Simulation summary

crystal; space group; case; theory; remark; result; experiment
Ta2NbMoTe8; Pm; -; vdW-DF3-opt2; -; net magnetization 0.0 μB per atom; -
TlSe-type InGaTe₂; -; -; r2SCAN+rVV10; -; volume 30 Å3/atom; -
Nb₂AuAl₃; P6₃/mmc; (112̄2) surface; r2SCAN+rVV10; -; workfunction 4.4 eV; -
triclinic nickel(II) metavanadate; -; -; r2SCAN; -; "ρ_calc 4.42 g cm⁻³; energy relative to the most stable decomposition products -5 meV/atom; energy of cohesion 5.69 eV/atom"; -
Hf₃PtN; Pnma; -; r2SCAN; -; volume 17 Å3/atom; -
Y₃Cu₂In₃; P6̄2m; -; r2SCAN+rVV10; -; "ρ_calc 6.79 g cm⁻³; energy relative to the most stable decomposition products 51 meV/atom; energy of cohesion 4.14 eV/atom; DOS(EF) 0.53 per eV per atom"; -
Ca2AlGe; Amm2; -; r2SCAN; -; "G-modulus 35 GPa; elastic modulus 84 GPa"; -
wurtzite CdO; P63mc; (10-10) surface; r2SCAN; -; surface energy σ 0.9 J/m2; CdO (Fm-3m): mean surface energy 0.5 J/m² (rough surface enthalpy from heat of dissolution of powder, heat of solution calorimetry)
Bi₂In₂Te₅; P3̄m1; -; r2SCAN+rVV10; -; compression modulus 35 GPa; -
CsCu5Se3; Pmma; plane: (0 1 0), donors: 4.5, acceptors: 4.5, bias: 0.3, permittivity: 10.8; HSE06 with spin-orbit coupling, on the junction's k-mesh; -; theoretical junction material's electronic gap including spin–orbit effects 0.95 eV; -
cubic hafnium vanadate; Pa3̄; -; HSE06; -; ΔEf -2.8 eV/atom; -
Y₄MgS₇; Cm; element: S, hole: whole; r2SCAN, with a whole hole; -; "S K-edge E0 (first inflection, FCH) 2470.8 eV; S K-edge first-peak energy with a full core hole 2476.1 eV; S K-edge XANES first-peak cross section (full core hole) 0.127 Mb; position of the sulfur K-edge absorption maximum in the full core-hole (FCH) approximation 2476.1 eV"; -
half-Heusler LiMgBi; F-43m; gap: G0W0; MPB, on r2SCAN+rVV10 with the gap of G₀W₀@r2SCAN; -; shortest anomalous-dispersion wavelength λ_min of a waveguide 987 nm; -
1T-GeS2; P-3m1; -; r2SCAN+rVV10; -; ΔEf -0.3 eV/atom; GeS2 (phase not stated): formation enthalpy -125.4 kJ/mol (298 K)
Na2NbF7; C2/c; -; HSE06, on the structure from r2SCAN, of the electrons alone, at long wavelengths; -; "HSE06 birefringence 0.015; n (HSE06) 1.445"; -
MgNi₄O₈; R3̄m; temperature: 300; Boltzmann equation in the hybrid HSE06; without scattering by spins, k-mesh untested; "average lattice thermal conductivity at 300 K from the Boltzmann transport equation (HSE06) 30.73 W/m-K; smallest principal value of the HSE06 BTE lattice thermal conductivity tensor at 300 K 8.44 W/m-K; lattice thermal conductivity anisotropy ratio κ_max/κ_min at 300 K (BTE, HSE06) 4.96"; -
MnCo₆Si; Amm2; -; r2SCAN; -; "G-modulus 102 GPa; elastic modulus 261 GPa"; -
Sc₃Sb₂S; P3̄m1; -; the bands' velocities (r2SCAN, with PBEsol's spin-orbit correction); -; plasma energy ħω_p calculated with r2SCAN, including any SOC shift 3.22 eV; -
Al₆C₃N₂; R3̄m; -; Boltzmann equation in r2SCAN; -; "relative coherence contribution to the lattice thermal conductivity at 300 K (BTE, r2SCAN) 0.88 %; average phonon linewidth-to-frequency ratio at 300 K from the Boltzmann transport equation with r2SCAN 0.74 %"; -
HoPtIn; P6̄2m; -; phonons alone in r2SCAN, at 300 K; -; mean free path of conduction electrons at 300 K with the r2SCAN meta-GGA 4.7 nm; -
La5V2O12; C2; -; r2SCAN+DMFT at 600 K with no U on the anions, paramagnetic, at long wavelengths; -; n(ω→0) from DMFT 2.217; -
CuHg₂AlTe₄; Pmn2₁; -; derived from AMSET without the carriers' screening of phonons (r2SCAN's bands fitted to HSE06's, with spin-orbit coupling), and from the phonons' Boltzmann equation (r2SCAN+rVV10); -; dimensionless figure of merit at 300 K, optimised over hole concentration, using the computed phonon thermal conductivity 0.14; -
YFeSi; P4/nmm; -; r2SCAN; -; ΔEf -0.5 eV/atom; -
Sc₂GeI₂; R3̄m; temperature: 900, bands: hse06, carriers: holes, doping: 19; AMSET without the carriers' screening of phonons (r2SCAN's bands fitted to HSE06's, without spin-orbit coupling); -; "fraction of hole scattering due to polar phonons in the pure crystal at 900 K 87 %; intrinsic hole–polar-phonon scattering rate at 900 K 175.3 per ps; hole conductivity σp from AMSET (10¹⁹ holes/cm³, 900 K) 90 S/cm; AMSET thermopower at 900 K for 10¹⁹ cm⁻³ hole doping -53 uV/K"; -